the fcc Cu Σ9 (221)/[11̄0] symmetric tilt GB with S substituted for Cu (one S atom per 0.39 nm² of boundary, pulled along its normal at 0 K with the lateral lattice held, 80-site bicrystal 5.1 Å across at its narrowest with boundaries 12 Å apart, strain counted from the clean bicrystal's length, tension positive) was studied in GGA-PBEsol, where its normal stress (at 0% strain) equals -0.3 GPa, its normal stress (at 3% strain) equals 5.2 GPa, its normal stress (at 6% strain) equals 9.5 GPa, its normal stress (at 9% strain) equals 12.5 GPa, its normal stress (at 10.5% strain) equals 13.2 GPa and its normal stress (at 11.25% strain) equals 13.4 GPa.

zinc diffusion along the coincidence-site-lattice interface between copper (111) and nitrogen-terminated TiN(111) (matched at 4:3 surface cells, rotated by 30°, TiN strained by -2.4% and -2.4%) was studied in r²SCAN (remark: this method missed its lab check; an idealized interface), where its migration barrier of the pair of substitutional Zn and a vacancy on Cu sites (along [-101]) equals 0.53 eV and its migration barrier of the pair of substitutional Zn and a vacancy on Cu sites (along [1-21]) equals 0.53 eV.

a lone Ni adatom on stepped Mg(0001) at the B step (triangular microfacet) was studied in transition-state theory on PBEsol with r²SCAN+rVV10's prefactor (remark: the same calculation in r2SCAN+rVV10 missed its lab check on barriers; the adatom is metastable, as it's lower once it enters or rearranges the surface), where its rate per path of hopping along the step's foot (25 °C) equals 1.2e+07 s⁻¹, its rate per path of hopping along the step's foot (100 °C) equals 1.4e+08 s⁻¹, its rate per path of hopping along the step's foot (250 °C) equals 2.4e+09 s⁻¹ and its rate per path of hopping along the step's foot (400 °C) equals 1.1e+10 s⁻¹.

Within transition-state theory on HSE06-D3(BJ)//r²SCAN+rVV10, the reaction CH3* + H* → CH4(g) (recombinative desorption) at two top atoms that face each other across a trough (In-CH3 and Sb-H) on otherwise clean InSb(110) (1.80 nm² cell) (remark: r2SCAN+rVV10 missed its lab check on barriers) is found to have a log10 of the rate constant of crossing the barrier in s⁻¹ (300 °C) of 4.2, a log10 of the rate constant of crossing the barrier in s⁻¹ (400 °C) of 5.4 and a log10 of the rate constant of crossing the barrier in s⁻¹ (500 °C) of 6.3.

Sr/Nb co-doped tetragonal ZrO₂ (P42/nmc) with 3.12% Sr and 6.25% Nb on the cation sites (stress-free, one quasi-random Zr29Nb2SrO64 cell) was studied in HSE (remark: the same calculation in r2SCAN+rVV10 missed its lab check; the tetragonal cell is distorted, and is tetragonal only on average), where its mean static permittivity (at fixed strain) equals 41.2, its lowest principal static permittivity (at fixed strain) equals 20.4, its middle principal static permittivity (at fixed strain) equals 48.9 and its highest principal static permittivity (at fixed strain) equals 54.3.

Within HSE06 ΔSCF on r²SCAN geometries, a metal with a share of the trapped electrons at an O vacancy holding one H (charge -1; with two electrons trapped on metals) in low-density non-crystalline InGaZnO₄ (mass density 5.53 g/cm³) (remark: not checked against measurements; a learned potential made the glass; some sites may ionize in a larger cell; some sites include a lasting rearrangement of the glass; most sites are probably less stable than at charge +1) is found to have a scatter (1σ) of the core-level Ga 2p binding-energy shift (over 5 sites where that is Ga) of 0.32 eV.

Within RPBE, a single Al adatom on uncoated TiC(100) (unreacted with the surface) (remark: the same calculation in r2SCAN+rVV10 missed its lab check) is found to have a binding energy against the free atom (positive if bound) of 2.26 eV.

Within HSE, a pair made of a Ga dopant on a Hf site and a Si dopant on a Hf site in HfZrO₄ (HZO) [Pc, No. 7] (polar orthorhombic phase, Hf and Zr in alternate (001) planes, charge 0, spin 1/2, about C1 symmetry, nucleus: Si with 6 O at 1.74 to 1.91 Å, part of the defect, 1.74 Å from the atom with the most spin) (remark: a lower, rearranged state exists) is found to have a net spin on the atom (in its Voronoi cell) of -0.013 electrons, a net s spin on the atom (in its PAW sphere) of -0.004 electrons, a net p spin on the atom (in its PAW sphere) of -0.008 electrons and a net d spin on the atom (in its PAW sphere) of -0.002 electrons.

Within LAK on r²SCAN geometries, an O atom (bonded to 2 In and 2 Zn; 3.23 Å from the defect) at interstitial H (charge -1; as H on metal; nearest metals In at 1.8 Å, In at 1.9 Å, Zn at 2.7 Å, Zn at 3.4 Å and In at 3.4 Å) in In-Ga-Zn oxide (amorphous, 5:1:3 metal atomic ratio) (remark: such values missed their lab check; a learned potential made the glass; usually not the lowest form at this charge; includes a lasting rearrangement of the glass; the sign means little, as η is near 1) is found to have a quadrupole coupling C_Q of ¹⁷O of -2.20 MHz.

Within ωB97X-D3(BJ), the post-reaction complex for the gas-phase ligand metathesis ReCl₅ + SiH₂Cl₂ → ReHCl₄ + SiHCl₃ (triplet) is found to have a Si-Cl distance (bond that the reaction forms) of 2.08 Å and a Si-Cl Mayer bond order (bond that the reaction forms) of 0.99.

Within rev-vdW-DF2, Al(acac)(CH3) adsorbed on Al/Cu-terminated θ-CuAl2(101) (acac: acetylacetonate) is found to have a longest Al-O bond length within the adsorbate of 1.87 Å and a longest C-O bond length within the adsorbate of 1.48 Å.

Fe in an interstitial position in diamond (carbon) (charge -1, 1 unpaired electron) was studied in HSE06 (partly with r²SCAN force constants) + T-matrix (remark: not checked against measurements; leaves out scattering by the defect's spin or reorientation; rough, as its spin state depends on the k-points), where its lowest resonant phonon-scattering frequency (sharp or broad, from the scattering phase shifts) equals 4.1 THz.

The reaction O(surface) + 2 HBr(g) → 2 Br(surface) + H2O(g) on restructured bare (001) surface of monoclinic ZrO₂ following exchange of 5.6 oxygen atoms per nm² for 2 Br apiece (1.07 nm² cell) was studied in RPBE//r²SCAN+rVV10 (remark: not checked against measurements; a rebuilt layer, which a real surface needn't reach), where its mean reaction energy (from zero up to this coverage) equals -0.43 eV and its mean reaction energy (from 2.8 per nm² up to this coverage) equals 0.06 eV.

Within HSE06-D3(BJ)//r²SCAN+rVV10, the etch step (*O)2Si(OH)2 + HF(g) → (*O)SiF(OH)2 + *OH (HF breaking the Si-O back bond, with a neighbouring group of the surface as the proton's relay) on amorphous SiO₂ surface bearing 4.1 OH per square nanometre (at a site where one Si atom starts bonded to O at 1.60, O at 1.63, O at 1.64, O at 1.64 Å, 1.45 nm² cell) (remark: not checked against measurements; one patch of a glass that a learned potential made; one site of one small amorphous model; the surface is metastable, as it has a lower form) is found to have an adsorption energy before reaction (negative if bound) of -0.74 eV.

the reaction Ru(C2H5)Cp(CO)2* → Ru(C2H5)Cp(CO)* + CO* on Ru(10-15) precovered with 8.9 CO per nm² (1.69 nm² cell) was studied in r²SCAN+rVV10//rev-vdW-DF2 (remark: the same calculation in rev-vdW-DF2 missed its lab check on clean surfaces' barriers; any barrier to entering the layer is left out), where its energy of the transition state relative to the gas-phase reactant equals -2.21 eV.

substitutional Cl at the O site in a-InGaZnO with In:Ga:Zn = 2:3:1 (mean over sites) was studied in r²SCAN (remark: a learned potential made the glass; not checked against measurements; a lower hop is often missed; one hop doesn't show how mobile it is; the sites that gave a value needn't be typical), where its lowest single-hop barrier (charge +1, Cl moves to another place) equals 1.21 eV.

Within r²SCAN, C on O's site with added F near the interface of amorphous SiO2 on amorphous InGaZnO4 (model 2) (1.9 Å into the amorphous InGaZnO4 from interface 1) (remark: one site in one model; a metastable level in HSE06; the glass itself may hold the carrier; includes a wider rearrangement of the stack; its depth differs with its charge; the same calculation in HSE06 missed its lab check) is found to have a transition level above valence band of amorphous InGaZnO4 (+2/+1) of 1.20 eV.

Within r²SCAN molecular dynamics, the recoil ejection of Ti from the surface of clean rutile TiO₂(110) surface (kick along the outward normal to the Ti atom, which has 5 Ti-O bonds to the surface and lies 1.44 Å below the highest atom, 1.15 nm² cell at 0 K, one trajectory after a recoil of 27.24 eV) is found to have a force pulling the Ti back (at 5.21 fs) of 4.10 eV/Å, a force pulling the Ti back (at 10.64 fs) of 6.84 eV/Å, a force pulling the Ti back (at 15.49 fs) of 9.54 eV/Å, a force pulling the Ti back (at 22.06 fs) of 8.73 eV/Å, a force pulling the Ti back (at 28.35 fs) of 5.59 eV/Å and a force pulling the Ti back (at 36.95 fs) of 5.32 eV/Å.

An O atom (neighbours Ga at 1.84 Å (which has 4 O), Ga at 1.87 Å (4 O), Zn at 2.06 Å (2 O); 3.32 Å from the defect) at an O vacancy (charge 0; the missing O was bonded to 2 Ga and 2 Zn; nearest metals Zn at 1.6 Å, Zn at 1.6 Å, Ga at 1.9 Å, Ga at 2.5 Å and Ga at 3.5 Å) in gallium zinc oxide (amorphous, 2 Ga per 1 Zn) was studied in r²SCAN (remark: not checked against measurements; a learned potential made the glass; with the core hole its sign may differ), where its initial-state O 1s binding-energy shift (relative to its element's mean in the defect-free film) equals 0.54 eV and its initial-state O 1s binding-energy shift (relative to the same atom without the defect) equals -0.26 eV.

Within PBEsol ΔSCF on r²SCAN+rVV10 geometries, an F atom (in C4HF6; bonded to C; F-C 1.36 Å; one of 3 alike) of reacted hexafluorobutadiene (turned into C4HF6 (with H from the slab, on Hf and O)) on monoclinic HfO₂(001) hydroxylated to 7.6 bridged OH groups/nm² (coverage 0.95 per nm²) (remark: not checked against measurements; other products may be lower) is found to have a core-level F 1s binding-energy shift (relative to F bonded to C in gaseous C4F6, a mean over 6 such atoms) of -1.79 eV.

borosilicate glass B-O scission by H₂PO₄⁻ (aqueous, cluster model BF₂-OSi(OH)₃) (3 further explicit waters, etchant at 1 mol/L, associative path) was studied in ωB97M-V/C-PCM//B3LYP-D4 (remark: this method missed its lab check; no saddle was found, so a constrained structure stands in for it), where its Gibbs energy of the first transition state relative to the separated reactants (B-O forms, 25 °C) equals 4.4 kJ/mol and its Gibbs energy of the second transition state relative to the separated reactants (B-O breaks and 2 H transfers, 25 °C) equals 6.9 kJ/mol.

Within HSE, a pair made of an As-on-B antisite and a Si dopant on a B site in cubic boron arsenide [F4̄3m, No. 216] (in its lowest form at each charge) (remark: not checked against measurements) is found to have a lowest principal value of the elastic dipole (positive if it expands the crystal) (charge -1, Fermi level at the valence band top) of 23.9 eV, a middle principal value of the elastic dipole (positive if it expands the crystal) (charge -1, Fermi level at the valence band top) of 26.1 eV and a highest principal value of the elastic dipole (positive if it expands the crystal) (charge -1, Fermi level at the valence band top) of 32.1 eV.

Within rev-vdW-DF2, an ordered monolayer of the carboxylic acid C9H18O2 (R-COOH → RCOO* + ½ H2, R = octyl) on bare CoSi2(111), ending in a Si-Co-Si trilayer (4.1 molecules per nm², 2 per cell) is found to have a number of gauche bonds in the tails of 0 per cell, a mean number of bonds to the surface of 2 per molecule, a mean bond length from the molecule's O to the surface's Si of 1.83 Å and a bond length from the molecule's O to the surface's Co of 2.04 Å.

Within PBEsol ΔSCF on r²SCAN+rVV10 geometries, a C atom (in C3H9Si; bonded to 3 H and Si; one of 3 alike) of reacted SiHMe3 (split into C3H10OSi (with OH from the slab, with no bond to the surface) and H (on Si)) on Si₀.₅Ge₀.₅(100) slab with one Si-bound OH and one Ge-bound H per dimer, alternating between the two sides of the row (coverage 0.82 per nm²) (remark: its lab check passed, but had no case like this; one random arrangement of the alloy; other products may be lower) is found to have a core-level C 1s binding energy (from the vacuum level of the adsorbate-free surface, calibrated to one measured line) of 288.71 eV.

An In atom (neighbours O at 2.04, 2.15, 2.25, 2.25 and 2.44 Å; H at 1.77 Å; nearest metal Ga at 3.29 Å; 1.77 Å from the defect) at interstitial H (charge -1; as H on metal; nearest metals In at 1.8 Å, Ga at 2.5 Å, Ga at 2.8 Å, Ga at 2.9 Å and Ga at 3.0 Å) in indium gallium oxide (amorphous, 2 In per 1 Ga) was studied in LAK ΔSCF on r²SCAN geometries (remark: not checked against measurements; a learned potential made the glass; usually not the lowest form at this charge; includes a lasting rearrangement of the glass; without the cell's charged background, about 0.2 eV higher per unit of positive charge), where its core-level In 3d binding-energy shift (relative to its element's mean in the defect-free film) equals -0.18 eV.

Vacancy-mediated Cr diffusion in Ta₂N (ditantalum nitride) [P3̄1m, No. 162] (on Ta's site, paired with a vacancy of Ta) was studied in RPBE on r²SCAN geometries (remark: not checked against measurements), where its solute-vacancy binding energy (positive if they attract) equals 0.31 eV.

An N atom (bonded to 1 H at 1.02 Å and 2 Si at 1.69 to 1.72 Å; 2.8 Å from the defect's centre; 2.8 Å into the amorphous Si3N4 from the interface at the metal face (0001) of Al0.25Ga0.75N) at an N dangling bond (backed by two Si and one Ga) (charge -1; 1.1 Å into the amorphous Si3N4 from the interface at the metal face (0001) of Al0.25Ga0.75N) in a stack of Si₃N₄ on polar Al₀.₂₅Ga₀.₇₅N surfaces was studied in PBEsol ΔSCF on HSE06 geometries (remark: atoms' shifts narrowly missed their lab check; one small model of the interface), where its core-level N 1s binding-energy shift (relative to the same atom without the defect) equals -0.76 eV, its initial-state part of the N 1s shift (relative to the same atom without the defect) equals -0.75 eV and its final-state (screening) part of the N 1s shift (relative to the same atom without the defect) equals -0.01 eV.

Cd(C₆H₄O₂)₂(H₂O)₂²⁻ (aq) (distorted trigonal bipyramidal, singlet, ligand bound by 3 phenolic O; ligand, in any protonation state: catecholate) was studied in ωB97M-V/SMD//B3LYP-D4 with no outer waters, where its intrinsic atomic orbital charge on Cd equals 1.54 e, its mean intrinsic atomic orbital charge per catecholate ligand equals -1.68 e, its mean intrinsic atomic orbital charge per water ligand equals -0.09 e and its intrinsic atomic orbital charge on the most positive H equals 0.407 e.

heavily doped InSb (F-43m) with 3.12% substitution of In by Ca ([Ca] = 4.5×10²⁰ cm⁻³) (periodic array of neutral dopants, at the undoped r2SCAN+rVV10 lattice, no spin-orbit coupling) was studied in LAK on r²SCAN geometries (remark: not checked against measurements), where its band velocity relative to the undoped band's (corrected for the array's band folding, at the Fermi surface) equals 0.87, its spectral weight kept by the unfolded band (at the Fermi surface) equals 90 %, its share of the band on Ca (at the Fermi surface) equals 1.7 % and its share of the band on the replaced atom before doping (at the Fermi surface) equals 0.7 %.

A Cl atom (in BCl2; bonded to B) of the adsorbed product of the step BCl3 → BCl2* + Cl* on clean α-Al₂O₃(0001) (coverage 0.73 per nm²) was studied in PBEsol ΔSCF on r²SCAN+rVV10 geometries (remark: its lab check passed, but had no case like this; the product may have lower forms), where its core-level Cl 2p3/2 binding energy (from the vacuum level of the adsorbate-free surface, calibrated to one measured line) equals 206.72 eV.

Within binary-encounter-Bethe (BEB) theory on G0W0 levels//ωB97X-D3(BJ), gaseous HfF4(AsH3) (name: (arsine)tetrafluorohafnium) (remark: not checked against measurements) is found to have a total electron-impact ionization cross section at 12 eV of 0.0341 Å², a total electron-impact ionization cross section at 15 eV of 0.441 Å², a total electron-impact ionization cross section at 20 eV of 2.95 Å², a total electron-impact ionization cross section at 30 eV of 6.99 Å², a total electron-impact ionization cross section at 50 eV of 10.9 Å² and a total electron-impact ionization cross section at 70 eV of 12.3 Å².

an isolated Au adatom on W(110) under 1.5% biaxial tensile strain was studied in r²SCAN+rVV10, where its distance to the nearest W atom (at its lowest site) equals 2.68 Å, its height above the clean surface's outermost atom (at its lowest site) equals 2.06 Å, its Bader charge (at its lowest site) equals -0.57 e and its magnitude of its Hirshfeld spin moment (at its lowest site) equals 0.00 μB.